First-principles data

formula & space group & case & theory & remark & result \\
\hline
alpha-MgAgSb & - & - & LDA & - & density of electronic states g(E) within roughly 0.4 eV on either side of the Fermi level 0.134 states/eV per atom \\
ScHfIr$_2$ & Cmmm, #65 & - & optB88-vdW & - & density of electronic states g(E) within roughly 0.4 eV on either side of the Fermi level 0.577 states/eV per atom \\
Li$_2$AuSn$_2$ & Fddd, #70 & Ag incorporated on the Au sublattice, substituted fraction x = 1/6 & HISS & - & density of electronic states g(E) within roughly 0.4 eV on either side of the Fermi level 0.203 states/eV per atom \\
Cu9Zn2Ge & P4/mmm & Cd substituting for Zn, 1 in 8 & PBEsol & - & density of electronic states g(E) within roughly 0.4 eV on either side of the Fermi level 0.293 states/eV per atom \\
HfTa5W6 & Immm & - & HISS & - & density of electronic states g(E) within roughly 0.4 eV on either side of the Fermi level 0.739 states/eV per atom \\
ordered Ta$_{0.5}$Nb$_{0.5}$WCo$_6$ & P3m1, #156 & - & SOGGA & - & density of electronic states g(E) within roughly 0.4 eV on either side of the Fermi level 0.936 states/eV per atom \\
Sc2Pt4AlGe & Amm2 & neutral Pt vacancy (next to 1 Al, 2 Ge, 4 Pt and 4 Sc), 24-atom cell & HISS & - & density of electronic states g(E) within roughly 0.4 eV on either side of the Fermi level 0.236 states/eV per atom \\
Ba$_4$LaSn$_3$O$_{12}$ & Im-3m, #229 & Ge incorporated on the Sn sublattice, substituted fraction x = 1/6 & r²SCAN+SOC & - & density of electronic states g(E) within roughly 0.4 eV on either side of the Fermi level 0.582 states/eV per atom \\
V$_7$Ru & Im-3m, #229 & neutral vacancy on the Ru sublattice, 32-atom host supercell & r2SCAN & - & density of electronic states g(E) within roughly 0.4 eV on either side of the Fermi level 1.301 states/eV per atom \\
Sn3Ge2 & Cm & In substituting for Ge (next to 3 Ge and 1 Sn), 1 in 12 & r2SCAN & - & density of electronic states g(E) within roughly 0.4 eV on either side of the Fermi level 0.142 states/eV per atom \\
CrRh$_2$Sn & P4/mmm, #123 & Pt incorporated on the Rh sublattice, substituted fraction x = 1/16 & r2SCAN & - & density of electronic states g(E) within roughly 0.4 eV on either side of the Fermi level 0.571 states/eV per atom; spin polarization around the Fermi energy 53.51 %; total spin magnetic moment of the cell 30.15 μB; highest spin magnetic moment among all atomic sites 3.531 μB \\
TaSnSe$_2$ & P6$_3$/mmc, #194 & neutral vacancy on the Ta sublattice, 32-atom host supercell & r2SCAN & - & density of electronic states g(E) within roughly 0.4 eV on either side of the Fermi level 0.412 states/eV per atom \\
MgSc$_3$Ru$_2$ & P4/mmm, #123 & Ni incorporated on the Ru sublattice, substituted fraction x = 1/8 & AM05 & - & density of electronic states g(E) within roughly 0.4 eV on either side of the Fermi level 0.567 states/eV per atom \\
HfTe$_2$ & P6$_3$mc, #186 & neutral native Te interstitial, 24-atom host supercell & r²SCAN+rVV10 & - & density of electronic states g(E) within roughly 0.4 eV on either side of the Fermi level 0.360 states/eV per atom \\
HfTiNi2Si8 & P1 & - & r²SCAN+rVV10 & - & density of electronic states g(E) within roughly 0.4 eV on either side of the Fermi level 0.364 states/eV per atom \\
Au$_5$In & P2/m, #10 & - & PBEsol & - & density of electronic states g(E) within roughly 0.4 eV on either side of the Fermi level 0.310 states/eV per atom \\
Fe$_4$PdPt$_4$ & I4/mmm, #139 & - & HISS & doubtful: the cells may be in different spin or electronic states, so their differences needn't come from the stated change & density of electronic states g(E) within roughly 0.4 eV on either side of the Fermi level 0.257 states/eV per atom; spin polarization around the Fermi energy -33.27 %; highest spin magnetic moment among all atomic sites 3.579 μB \\
Hf2Ge & I4/mcm & - & PBEsol & - & density of electronic states g(E) within roughly 0.4 eV on either side of the Fermi level 0.445 states/eV per atom \\
Ba2Zn2SiSn & P-6m2 & Sr substituting for Ba, 1 in 8 & optB88-vdW & - & density of electronic states g(E) within roughly 0.4 eV on either side of the Fermi level 0.383 states/eV per atom \\
Hf3ZrC4 & P4/mmm & Nb substituting for Hf (site 1 of 2), 1 in 12 & HSE06 & - & density of electronic states g(E) within roughly 0.4 eV on either side of the Fermi level 0.111 states/eV per atom \\
LuAuSi & P-6m2, #187 & Ga incorporated on the Si sublattice, substituted fraction x = 1/8 & r2SCAN & - & density of electronic states g(E) within roughly 0.4 eV on either side of the Fermi level 0.165 states/eV per atom \\
Ca2Pt4NiGe3 & P-4m2 & neutral Ge-on-Pt antisite (site 3 of 3), 30-atom cell & r²SCAN+SOC & - & density of electronic states g(E) within roughly 0.4 eV on either side of the Fermi level 0.558 states/eV per atom \\
Y$_2$PdGa$_2$ & C2/m, #12 & Zn incorporated on the Ga sublattice (4-fold site), with 8.33% zinc & HSE06 & - & density of electronic states g(E) within roughly 0.4 eV on either side of the Fermi level 0.535 states/eV per atom \\
GaAlNAs & Pmn2$_1$, #31 & Sn incorporated on the Al sublattice, substituted fraction x = 1/8 & PBEsol & - & density of electronic states g(E) within roughly 0.4 eV on either side of the Fermi level 0.119 states/eV per atom \\
C15 TaCr$_2$ & - & Fe incorporated on the Ta sublattice, substituted fraction x = 1/8 & PBEsol & - & density of electronic states g(E) within roughly 0.4 eV on either side of the Fermi level 0.990 states/eV per atom; spin polarization around the Fermi energy -4.90 %; total spin magnetic moment of the cell 4.195 μB; highest spin magnetic moment among all atomic sites 2.628 μB \\
Ir2Ga9 & Pc & Zn substituting for Ga (site 4 of 9), 1 in 36 & vdW-DF-cx & - & density of electronic states g(E) within roughly 0.4 eV on either side of the Fermi level 0.225 states/eV per atom \\
La2Ni4GaSi3 & P-4m2 & neutral La-on-Ni antisite (site 3 of 3), 30-atom cell & r2SCAN & - & density of electronic states g(E) within roughly 0.4 eV on either side of the Fermi level 0.598 states/eV per atom \\
Hf$_5$Te$_4$ & I4/m, #87 & Ca incorporated on the Hf sublattice (13-fold site), substituted fraction x = 1/15 & optB88-vdW & - & density of electronic states g(E) within roughly 0.4 eV on either side of the Fermi level 0.634 states/eV per atom \\
Ca$_6$LaTe$_8$ & I4/mmm, #139 & neutral vacancy on the Ca sublattice, 30-atom host supercell & HSE06 & - & density of electronic states g(E) within roughly 0.4 eV on either side of the Fermi level 0.545 states/eV per atom \\
RhCu7 & Fm-3m & neutral Rh-on-Cu antisite (next to 10 Cu and 2 Rh), 32-atom cell & PBEsol & - & density of electronic states g(E) within roughly 0.4 eV on either side of the Fermi level 0.509 states/eV per atom \\
Cu3Au-type CrPt$_3$ & - & Au incorporated on the Cr sublattice, with 12.5% gold & r2SCAN & - & density of electronic states g(E) within roughly 0.4 eV on either side of the Fermi level 1.092 states/eV per atom; spin polarization around the Fermi energy 42.94 %; total spin magnetic moment of the cell 20.52 μB; highest spin magnetic moment among all atomic sites 3.216 μB \\
Sc$_3$Cu & Immm, #71 & neutral native Sc interstitial, 36-atom host supercell & SG4 & - & density of electronic states g(E) within roughly 0.4 eV on either side of the Fermi level 1.274 states/eV per atom \\